GeSi3O8 (space group P3), at 6 GPa by r²SCAN → change in volume -11.21 %